DFT results

## cubic GaAs (100) on top of cubic CuBr (100), fit 2
DFT-HSE06 results
remark: not checked against measurements
valence offset (film less substrate): -0.19 eV
conduction offset (film less substrate): -1.04 eV
measured: the interface of GaAs with CuBr: valence band offset = 0.85 eV (GaAs's edge is the higher, photoemission), conduction band offset = 0.74 eV (in size, photoemission)